DFT results

Sc5Ni2Al4 [Pbam]
functional: r²SCAN
electrons per atom (filled shells, Sc 3d): 1.9
band centre from the Fermi level (filled shells, Sc 3d): -1.86 eV
electrons per atom (filled shells, Ni 3d): 8.9
band centre from the Fermi level (filled shells, Ni 3d): -2.25 eV
electrons per atom (filled shells, Al 3p): 2.5
band centre from the Fermi level (filled shells, Al 3p): -2.44 eV

ScCu<sub>2</sub>Zn<sub>4</sub> [I4/mmm]
functional: r²SCAN
interband ε2 (0.5 eV): 43
interband ε2 (0.75 eV): 38
interband ε2 (1 eV): 39
interband ε2 (1.25 eV): 27
interband ε2 (1.5 eV): 21
interband ε2 (2 eV): 19